DFT results

formula; case; theory; remark; result
a free-standing (110) film of 16 cation layers cut from monoclinic (P21/c) Hf0.5Zr0.5O2; Hf and Zr in alternate planes, bare; r2SCAN+rVV10; not checked against measurements; "mean bond length in cation plane 7 from the higher-E_vac surface 2.134 Å; mean bond length in cation plane 8 from the higher-E_vac surface 2.134 Å; mean bond length in cation plane 9 from the higher-E_vac surface 2.134 Å; mean bond length in cation plane 10 from the higher-E_vac surface 2.134 Å; mean bond length in cation plane 11 from the higher-E_vac surface 2.134 Å; mean bond length in cation plane 12 from the higher-E_vac surface 2.133 Å"
ethyl mercaptan (C2H5SH) on a bare (110)-oriented In0.5Ga0.5As substrate; coverage 0.69 per nm², intact; r2SCAN+rVV10; the alloy is an ordered stand-in; "shortest interfacial S-Ga bond, adsorbate S to substrate Ga 2.50 Å; largest S-H bond length change upon adsorption 0.026 Å"